DFT results

Task: estimate the r2SCAN meta-GGA result for Fe at the Σ5 symmetric tilt grain boundary on the (210) plane with [001] tilt axis in fcc Cu (one segregated atom for every 0.86 nm² of boundary) (remark: not checked against measurements).
Answer: free-surface segregation energy, ΔE_seg^FS, relative to substitutional solute in bulk Cu, for the lowest-energy site on either fracture surface (negative = segregation favored) -0.12 eV